Crystal & System & Theory & Remark & ⁷¹Ga QCC (C_Q) [MHz] \\
\hline
non-crystalline InGaZnO4 & Ga atom (bonded to 5 O; 3.77 Å from the defect) at an O vacancy (charge +2; the missing O was bonded to 1 Ga and 2 Zn; nearest metals Zn at 2.3 Å, Zn at 3.0 Å, Ga at 3.4 Å, Zn at 3.5 Å and Ga at 3.6 Å) & LAK on r2SCAN geometries & such values missed their lab check; a learned potential made the glass; includes a lasting rearrangement of the glass & 13.0 \\